Computed values

shorted metal-ferroelectric-metal structure of Pca2_1 Hf0.5Zr0.5O2(001) with Mo(110) as top and bottom electrodes, 8 cation planes thick, ordered alloy, bcc Mo strained to fit the film, abrupt single-domain model, polarization relative to cubic fluorite, Pt replacing the metal in the top electrode's first plane, P pointing toward the top interface; PBEsol on r2SCAN+rVV10 geometries (remark: not checked against measurements; an electrode reconstructed); out-of-plane E-field in the film (negative if depolarizing) 7.4 MV/cm
shorted metal-ferroelectric-metal structure of Pca2_1 Hf0.5Zr0.5O2(001) with W(110) as top and bottom electrodes, thickness 8 cation layers, ordered alloy, bcc-W strained to the film's in-plane lattice, single domain, abrupt interfaces, cubic fluorite as the polarization reference, top interface enriched by 1/2 H per outermost cation, polarization pointing up; PBEsol on r2SCAN+rVV10 geometries (remark: not checked against measurements); out-of-plane E-field in the film (negative if depolarizing) 1.7 MV/cm